According to DFT (r2SCAN), La2MgRh2 (space group Immm) has a resistivity times mean free path along worst axis of 17.6 ×10⁻¹⁶ Ω m². At the DFT (r2SCAN) level, BaLa₂Ir (space group R-3m) shows a resistivity times mean free path along worst axis of 48.8 ×10⁻¹⁶ Ω m².